Computed values

[r2SCAN+U] CsFe2AsO3(AsO4) in P1: volume per atom = 15.7 Å3/atom